Calculated properties

γ-copper pyrovanadate (001) surface, Cu termination above O by DFT-r2SCAN => empty surface states below conduction bottom 0.55 eV, tensile surface stress averaged over directions -1.4 N/m
FeSO4 (ferrous sulfate) (space group Pnma), (011)-oriented surface, a half-occupied layer of FeO2 termination above O by r2SCAN+U => empty surface states below conduction bottom 0.26 eV, tensile surface stress averaged over directions -0.3 N/m
bonshtedtite (sodium iron carbonophosphate), (001)-oriented surface, NaO termination above C and O by r2SCAN+U => empty surface states below conduction bottom 1.00 eV, tensile surface stress averaged over directions 0.6 N/m
calcium metasilicate-walstromite (001) surface, 2 O termination above O by DFT-r2SCAN => empty surface states below conduction bottom 0.18 eV, tensile surface stress averaged over directions 0.0 N/m
C20H26CoF8N4O10 (001) surface (space group P-1), a half-occupied layer of H termination above 2 H (out of FH2), CH (out of CFH) and H and, on the other side, F (out of CFH) termination above F (out of FH2), a half-occupied layer of H and C2O2 by r2SCAN+rVV10 => empty surface states below conduction bottom 0.28 eV, mean tensile surface stress averaged over directions 0.1 N/m
MgGa2TeO6 (space group C2/c), (11-1) surface, ending in GaO over MgO by DFT-r2SCAN => empty surface states below conduction bottom 0.11 eV, tensile surface stress averaged over directions -0.4 N/m
SrCaSi (space group Pnma), (001) surface, ending in Sr over Si by DFT-r2SCAN => empty surface states below conduction bottom 0.21 eV, tensile surface stress averaged over directions 0.1 N/m
SnP4O11 (010) surface (space group Cmce), Sn termination above 2 O by DFT-r2SCAN => empty surface states below conduction bottom 0.59 eV, tensile surface stress averaged over directions 0.3 N/m
V2SiO4 (100) surface (space group Pnma), V termination above 2 O by r2SCAN+U => empty surface states below conduction bottom 0.92 eV, tensile surface stress averaged over directions -1.1 N/m
CaTi2O4-type magnesium aluminate (001) surface, a half-occupied layer of O termination above Al by DFT-r2SCAN => empty surface states below conduction bottom 1.31 eV, tensile surface stress averaged over directions -2.3 N/m
AlGeO3 (10-10) surface (space group P-31m), AlO2 termination above Ge2O2 by DFT-r2SCAN => empty surface states below conduction bottom 0.21 eV, tensile surface stress averaged over directions 1.6 N/m
Sr(OH)2 (strontium hydroxide) (space group Pnma), (100)-oriented surface, H termination above H and O by DFT-r2SCAN => empty surface states below conduction bottom 0.38 eV, tensile surface stress averaged over directions -0.2 N/m
K6CoS4 (10-10) surface (space group P6_3mc), K termination above 2 K by r2SCAN+rVV10 => empty surface states below conduction bottom 0.23 eV, tensile surface stress averaged over directions 0.0 N/m
C8H12Cu2O8P2 (011) surface (space group P2_1/c), H (out of HO) termination above H (out of CH2O3), O, a half-occupied layer of H, 3 H, Cu, H, CHO3 (out of CH2O3), O (out of HO) and CuC by r2SCAN+rVV10 => empty surface states below conduction bottom 0.77 eV, tensile surface stress averaged over directions 0.3 N/m
Ba4ZrN4 (space group P-1), (011) surface, ending in Ba over Ba and N by DFT-r2SCAN (remark: The ionisation energy lies outside the usual range, so it may be wrong) => empty surface states below conduction bottom 0.84 eV, tensile surface stress averaged over directions 0.8 N/m
Cs2SiAs2 (130) surface (space group Ibam), Cs termination above As and CsAs by r2SCAN+rVV10 => empty surface states below conduction bottom 0.30 eV, tensile surface stress averaged over directions 0.2 N/m